First-principles data

* tetragonal PdNiGe2 in P4mm, No. 99, lattice fixed to that of PdNiSi2: DFT (PBEsol) density of states within about 0.2 eV of the Fermi energy 0.281 states/eV per atom, mean magnitude of the group velocity on the Fermi surface 6.699 10⁵ m/s